Simulation summary

r²SCAN predicts that BaPPt (P213) has a minimum platinum–phosphorus bond distance d_min of 2.37 Å and a minimum barium–phosphorus bond distance d_min of 3.16 Å.
r2SCAN+U gives MnN2O6 (Pa-3) a minimum nitrogen–oxygen bond distance d_min of 1.25 Å and a minimum manganese–oxygen bond distance d_min of 2.21 Å.
r2SCAN+rVV10 gives CrS8V3 (P-6m2) a minimum chromium–sulfur bond distance d_min of 2.31 Å and a minimum vanadium–sulfur bond distance d_min of 2.34 Å.
r²SCAN predicts that AgF4Sr (I4/mcm) has a minimum silver–fluorine bond distance d_min of 2.09 Å and a minimum strontium–fluorine bond distance d_min of 2.49 Å.
r²SCAN gives Cr4CuGaSe8 (F-43m) a minimum copper–selenium bond distance d_min of 2.41 Å, a minimum gallium–selenium bond distance d_min of 2.43 Å and a minimum chromium–selenium bond distance d_min of 2.50 Å.
r²SCAN gives AlPtZr (P-62c) a minimum platinum–aluminum bond distance d_min of 2.58 Å and a minimum zirconium–platinum bond distance d_min of 2.80 Å.
r²SCAN predicts that AlNbO4 (Pbcn) has a minimum aluminum–oxygen bond distance d_min of 1.88 Å and a minimum niobium–oxygen bond distance d_min of 1.91 Å.
r²SCAN gives GdP5 (P21/m) a distance between nearest phosphorus atoms of 2.16 Å and a minimum gadolinium–phosphorus bond distance d_min of 2.97 Å.
r2SCAN+rVV10 gives Na(CH4ON2)Cl·H2O (C2) a minimum oxygen–hydrogen bond distance d_min of 0.98 Å, a minimum nitrogen–hydrogen bond distance d_min of 1.01 Å, a minimum carbon–oxygen bond distance d_min of 1.26 Å, a minimum hydrogen–chlorine bond distance d_min of 2.16 Å and a minimum sodium–oxygen bond distance d_min of 2.31 Å.
r²SCAN gives itsiite (B2Ba2CaO14Si4) a minimum boron–oxygen bond distance d_min of 1.47 Å, a minimum silicon–oxygen bond distance d_min of 1.59 Å, a minimum calcium–oxygen bond distance d_min of 2.35 Å and a minimum barium–oxygen bond distance d_min of 2.72 Å.
r²SCAN gives InO6Sr2Ta (I4/m) a minimum tantalum–oxygen bond distance d_min of 1.98 Å, a minimum indium–oxygen bond distance d_min of 2.14 Å and a minimum strontium–oxygen bond distance d_min of 2.60 Å.
r²SCAN predicts that CaCO3 (P321) has a minimum carbon–oxygen bond distance d_min of 1.29 Å and a minimum calcium–oxygen bond distance d_min of 2.35 Å.
r2SCAN+rVV10 predicts that Ag2GeHgTe4 (I-4) has a minimum germanium–tellurium bond distance d_min of 2.62 Å, a minimum silver–tellurium bond distance d_min of 2.75 Å and a minimum mercury–tellurium bond distance d_min of 2.82 Å.
r2SCAN+rVV10 predicts that Bi2Ge2Te5 (R3m) has a minimum germanium–tellurium bond distance d_min of 2.82 Å and a minimum bismuth–tellurium bond distance d_min of 3.03 Å.
r²SCAN gives Ca3OSi (Imma) a minimum calcium–oxygen bond distance d_min of 2.36 Å and a minimum calcium–silicon bond distance d_min of 3.09 Å.
r²SCAN gives Al2H3O7P (C2/m) a minimum hydrogen–oxygen bond distance d_min of 0.97 Å, a minimum phosphorus–oxygen bond distance d_min of 1.52 Å and a minimum aluminum–oxygen bond distance d_min of 1.76 Å.